Simulation summary

| Crystal | Symmetry | System | Functional | Remark | Magnetic moment magnitude averaged over atoms [μ_B] | Maximum magnitude of the on-site magnetic moment [μ_B] |
|---|---|---|---|---|---|---|
| Co | P63/mmc, no. 194 | nitrogen atoms inserted at random interstitial positions, 3.1 per 100 lattice sites, begun with parallel moments | r²SCAN on PBEsol geometries | this functional tends to overestimate metals' moments | 1.70 | 1.91 |
| intermetallic CoAl | Pm-3m, no. 221 | random substitution of aluminum by cobalt, 6.1 per 100 lattice sites, or 12% of the Al sites, begun with parallel moments | GGA-PBEsol | - | 0.22 | 1.76 |